First-principles data

compound  space group  system  method  remark  result
Al<sub>2</sub>SiO<sub>5</sub> in non-crystalline form  -  reaction Al-O + H2O → Al-OH + H-O of one molecule with one Al-O bond, at one 1.87 Å bond picked as typical, with the attacked Al bonded to 5 O, and the leaving O to 4 Al at angles of 84°, 123° and 138° to the bond, with the molecule beside it, before it reacts  r²SCAN+rVV10  a learned potential made the glass; other bonds change too  attacked-Al Bader charge 2.50 e; leaving O Bader charge -1.68 e; net Bader charge on the reacting molecule's O -1.38 e; Bader charge of the transferred hydrogen 0.64 e
third intermediate in the aqueous cleavage of the Si-N bond of Si(NH2)2(OH)-NHSiH3 (a cluster model of silicon nitride) by HF with HCl  -  3 further explicit waters, etchant at 1 mol/L, its parts already together, associative path; at this point: adduct  B3LYP-D4/C-PCM  -  r(Si–N_leaving) 1.813 Å; interatomic distance between Si and F in the new bond 1.728 Å; angle between the newly formed bond and the leaving-group bond 177 degrees
CdSe  F-43m, #216  intrinsic SF on (111)  HSE06 on r²SCAN geometries  -  potential energy offset for electrons across the fault, cation-face side minus anion-face side 0.056 eV
rutile SnO<sub>2</sub>  -  vanadium at the Sn position, q = +1  HSE  -  V–O distance to the 4 nearest O neighbors 1.89 Å; V–O distance (5th to 6th nearest O atoms) 1.94 Å
WO<sub>2</sub>Cl<sub>2</sub>* + SiCl<sub>3</sub>* → WO<sub>2</sub>Cl* + SiCl<sub>4</sub>* on tetragonal WSi<sub>2</sub>(112) (Si termination)  -  -  harmonic transition-state theory on optB88-vdW//rev-vdW-DF2  the same calculation in rev-vdW-DF2 missed its lab check on barriers; a lower path, on which other bonds change too, may exist; a much lower path may exist; further bonds break past the saddle  log10 of the forward rate constant in site⁻¹ s⁻¹ at 200 °C and unit coverages -2.6; log10 of the forward rate constant in site⁻¹ s⁻¹ at 300 °C and unit coverages 0.2; log10 of the forward rate constant in site⁻¹ s⁻¹ at 400 °C and unit coverages 2.2; log10 of the reverse rate constant in s⁻¹ at 300 °C, per site at unit coverages 6.4
the reaction CH3NHCH* → CH3NHC* + H* on Ni-terminated δ-Ni2Si(100) (axes b < a < c)  -  -  RPBE//rev-vdW-DF2  not checked against measurements  surface reaction energy ΔE, each adsorbate in its own cell 0.50 eV
an isolated pair of neutral Li and Se atoms  -  lowest electronic state found, relative to the separate atoms  scalar-relativistic CCSD(T)  not checked against measurements  two-body interaction energy at 1.4 Å separation 3.638 eV; two-body interaction energy at 1.5 Å separation 1.620 eV; two-body interaction energy at 1.6 Å separation 0.211 eV; two-body interaction energy at 1.8 Å separation -1.567 eV; two-body interaction energy at 2 Å separation -2.520 eV
gaseous Zn(OH)  -  name: hydroxozinc  ωB97X-D3(BJ)  -  harmonic frequency ω_1 (of 3 modes, lowest first) 594 1/cm; harmonic frequency ω_2 (of 3 modes, lowest first) 696 1/cm; harmonic frequency ω_3 (of 3 modes, lowest first) 3891 1/cm